Computed values

Q: What does DFT-PBEsol give for Cu9 Li2 Ni1 in P-3m1, No. 164?
A: The bulk modulus is 133 GPa.

Q: What does DFT-HSE06 give for Rb4ZrTiSb4 in I222?
A: The energy of formation is -0.6 eV/atom.